Simulation summary

r2SCAN meta-GGA run on orthorhombic In₃Zn₃Y₂ [Pmmm] finished: modulus of rigidity (G) = 44.0 GPa, Young's modulus E = 109 GPa, Poisson's ratio σ = 0.23, theoretical density = 6.93 g/cm³, bulk modulus of elasticity = 68.0 GPa, universal anisotropy index A^U = 0.21
r2SCAN meta-GGA run on monoclinic Ru₂Y₂B₂C [C2/m] finished: modulus of rigidity (G) = 71.3 GPa, Young's modulus E = 183 GPa, Poisson's ratio σ = 0.28, theoretical density = 6.58 g/cm³, bulk modulus of elasticity = 138 GPa, universal anisotropy index A^U = 0.25
r2SCAN meta-GGA run on tetragonal In₂Rh [P4/mmm] finished: modulus of rigidity (G) = 48.2 GPa, Young's modulus E = 126 GPa, Poisson's ratio σ = 0.31, theoretical density = 8.72 g/cm³, bulk modulus of elasticity = 108 GPa, universal anisotropy index A^U = 0.58
r2SCAN meta-GGA run on tetragonal Co₄Fe₂Ge₂C [I4/mmm] finished: modulus of rigidity (G) = 81.8 GPa, Young's modulus E = 214 GPa, Poisson's ratio σ = 0.31, theoretical density = 8.43 g/cm³, bulk modulus of elasticity = 187 GPa, universal anisotropy index A^U = 0.17